Computed values

reaction CH₂C(CH₂)O* + O* → CH₂C(CH)O* + OH* on the Ru(101̄5) surface by RPBE//rev-vdW-DF2 -> ΔE‡ from the separately adsorbed reactants 1.87 eV
reaction Mo((CH3)3CN)2(N(CH3)2)2* + O* → Mo(CH3C(CH2)(CH3)N)((CH3)3CN)(N(CH3)2)2* + OH* on Mo(110) precovered with 9.1 O per nm², surface cell area 1.75 nm² by RPBE//rev-vdW-DF2 (remark: the layer rearranges into a higher form than its reference, and a lower one may exist) -> ΔE‡ from the separately adsorbed reactants 1.53 eV
the reaction Ir(cod)* + O* → Ir(cyclo[CCH2CH2CHCHCH2CH2CH])* + OH* on Ir(211), cod: 1,5-cyclooctadiene by r2SCAN+rVV10//rev-vdW-DF2 (remark: the same calculation in rev-vdW-DF2 missed its lab check) -> ΔE‡ from the separately adsorbed reactants 1.23 eV
the reaction Rh(acac)2* + O* → Rh(CH3C(O)CHC(CH2)O)(acac)* + OH* on Rh(211), acac: acetylacetonate by rev-vdW-DF2 (remark: this method missed its lab check; the barrier may be too low, as DFT didn't follow the whole path) -> ΔE‡ from the separately adsorbed reactants 1.18 eV